We ran rev-vdW-DF2 on a single Rh-for-Ni substitution (site depth 0.7 Å) in Ni-terminated δ-Ni$_{2}$Si(100) (axes b < a < c) (remark: this method missed its lab check on pure metals) and found that its solute segregation energy (zero at the corresponding site 3.8 Å deep, negative where this site is more stable) is 0.04 eV.

We ran rev-vdW-DF2 on Br-substituted NiAl(100) (Al-terminated, one Al → Br, site depth 2.9 Å) (remark: this method missed its lab check on pure metals; run without spin, though it may be magnetic) and found that its solute segregation energy (zero at the corresponding site 5.7 Å deep, negative where this site is more stable) is -0.34 eV.

We ran rev-vdW-DF2 on a single Mg_Si defect in the first atomic layer of Ti$_{5}$Si$_{3}$(0001) (Si/Ti termination) (Mg relaxes off the site) (remark: this method missed its lab check on pure metals; not fully relaxed; reference state: run without spin, though it may be magnetic) and found that its solute segregation energy (zero at the corresponding site 5.1 Å deep, negative where this site is more stable) is -1.70 eV.

We ran RPBE on rescaled rev-vdW-DF2 geometries on one hydrogen atom incorporated on the cobalt sublattice of CoSi at 0.9 Å below the Co/Si-terminated (100) face (H sits at the side of the vacancy, whose formation is included) (remark: the same calculation in rev-vdW-DF2 missed its lab check on pure metals) and found that its solute segregation energy (zero at the corresponding site 4.3 Å deep, negative where this site is more stable) is -0.73 eV.

When Ag solute atom at an Hf lattice site near the I2 SF on (0001) of hafnium (space group #194) is calculated with PBEsol on r²SCAN geometries (remark: not checked against measurements), the E$_{seg}$ at the site nearest the fault plane, negative for binding is -0.206 eV.

When Mg replacing Pt at the peak of the γ-surface path for a 1/6[11$\bar{2}$] displacement on (111) in platinum (space group #225) is calculated with PBEsol on r²SCAN geometries (remark: not checked against measurements), the E$_{seg}$ at the site nearest the fault plane, negative for binding is -0.025 eV and the E$_{seg}$ at the most stable site near the fault, negative for binding is -0.074 eV.